Simulation summary

tin silicide (SnSi$_2$) [No. 74], (100) slab, 6.1-Å-thick slab passivated with hydrogen; vdW-DF; ionization potential: 4.80 eV